Cu substituting for Ir in Ba6IrPt2 (R-3) (1 in 4) was studied in HSE06, where its substitution energy equals 0.23 eV.
Within HSE06, neutral Vac(Zn) (site 3 of 4) in trigonal Mg4Zn4S7Se (P3m1) (48-atom cell) is found to have a calculated widest gap near the Fermi level of 2.733 eV, a calculated gap between filled and empty levels of 0.000 eV, a net spin moment of the cell of 2 μB and a largest spin moment on one atom of 0.358 μB.
tetragonal LaNiGe (P4/nmm) was studied in mBEEF, where its calculated band gap equals 0.00 eV.
Within r2SCAN, neutral Al(Nb) in orthorhombic Ti2NbAl3 (Cmmm) (36-atom cell) is found to have a mean outward shift of the defect site's first shell of neighbours of -0.025 Å and a largest shift of a host atom of 0.069 Å.
Within rev-vdW-DF2, Bi4Te4SO (P2/m) (remark: doubtful: the gap is so narrow that the bands may be inverted) is found to have a hole mass (harmonic mean over directions) of 0.097 m_e.
Within r2SCAN, Rb2AuBi (Cmcm) is found to have a lattice constant a of 11.20 Å, a lattice constant b of 7.993 Å and a lattice constant c of 7.125 Å.
Within rev-vdW-DF2, Au(Nb) in A15 triniobium aluminide (1 in 24) (remark: doubtful: it includes the strain energy of another functional's geometry) is found to have a substitution energy of -0.62 eV.
orthorhombic Ga3NAsSb (Imm2) was studied in PET-OMat-S (machine-learned potential), where its volume equals 20.9 Å³ per atom.